r²SCAN+rVV10 run on Be4BP (space group I41/amd, No. 141) finished: net moment = 0.00 μB per atom
r²SCAN+rVV10 run on K4NiP2 (space group R-3m, No. 166) finished: net moment = 0.00 μB per atom
r²SCAN run on ThRu2Sn (space group Fm-3m) finished: net moment = 0.00 μB per atom
r²SCAN+rVV10 run on Rb4PdSb4 (space group C2/m, No. 12) finished: net moment = 0.00 μB per atom
rev-vdW-DF2 run on Rb3I (space group Pm-3m) finished: net moment = 0.00 μB per atom
r²SCAN+rVV10 run on TlH2PO4 (space group P21, No. 4) finished: net moment = 0.00 μB per atom
r²SCAN+U+rVV10 run on CsCrIBr2 (space group P4/mmm) finished: net moment = 0.80 μB per atom
r²SCAN run on Ag5Hg2O6 (space group C2/m, No. 12) finished: net moment = 0.10 μB per atom
r²SCAN+rVV10 run on MgZnTe2 (space group I-42d) finished: net moment = 0.00 μB per atom
r²SCAN+rVV10 run on CuNiF6 (space group R-3, No. 148) (remark: the magnetic order is undecided) finished: net moment = 0.12 μB per atom
r²SCAN+U run on 3R-CuAlO2 finished: net moment = 0.00 μB per atom
r²SCAN+rVV10 run on CaNb2N4 (space group Pc, No. 7) finished: net moment = 0.00 μB per atom
r²SCAN run on ZnTh2TiP2N8 (space group C2, No. 5) finished: net moment = 0.00 μB per atom
r²SCAN+U run on Li2WTcO6 (space group Pc, No. 7) finished: net moment = 0.00 μB per atom
GGA-PBE run on MgAg2Sn (space group Pmmn, No. 59) finished: net moment = 0.00 μB per atom
r²SCAN run on NaYTc2O6 (space group R3, No. 146) finished: net moment = 0.00 μB per atom
r²SCAN run on NaLaMg7As6 (space group R3, No. 146) finished: net moment = 0.00 μB per atom
HSEsol run on cubic MgO2 finished: net moment = 0.00 μB per atom
r²SCAN run on LaBr2F (space group P63/mmc, No. 194) finished: net moment = 0.00 μB per atom
GGA-PBE run on Cr2MnC2 (space group Pnma, No. 62) finished: net moment = 0.00 μB per atom
r²SCAN run on PtTcF8 (space group C2) finished: net moment = 0.00 μB per atom
r²SCAN+rVV10 run on cubic CsTaO3 finished: net moment = 0.00 μB per atom
r²SCAN+rVV10 run on BaNbS3 (space group P63/mmc, No. 194) finished: net moment = 0.00 μB per atom
r²SCAN run on Mg3B2N4 (space group I213, No. 199) finished: net moment = 0.00 μB per atom